formula, space group, case, functional, remark, work function [eV]
CaFeC, -, "(100)-cut slab, slab thickness of about 12 Å, indexed in the ordered cell, Ca atoms nearest the surface replaced with Y", v2-sregTM, -, 3.7
La3Pd3Ge, -, "(010) film, about 9 Å thick (on the ordered crystal's own axes), with Sc for the outermost La", r²SCAN, -, 3.5
tetragonal Sc2AgGa, "P4/mmm, #123", "(110)-oriented surface, d_slab = 11.7 Å", r2SCAN+SOC, -, 3.8
monoclinic MnBiS2Br, "C2/m, #12", "(100)-oriented surface, d_slab = 18.7 Å", PBEsol, not the ground state, 3.9
AgIn4, I4/m, "(100) surface, 3.4 Å film", PBEsol, -, 4.0
orthorhombic YbPtGe, "Pnma, #62", "(001)-oriented surface, d_slab = 14.9 Å", TM, -, 3.0
ZrPd2In, -, "(110)-cut slab, thickness ≈ 9 Å, Sn substituted for the outermost In", PBEsol, -, 4.2
MgLa2, Cmcm, "(100) surface, 7.6 Å film", v2-sregTM, -, 2.9